Computed values

compound, space group, case, theory, remark, energy of substitution [eV]
trigonal In3B3P5As, P3m1, "germanium-for-indium substitution (Ge(In)) (site 2 of 3), 1 in 9", HSE06, doubtful: it includes the strain energy of another functional's geometry, 0.55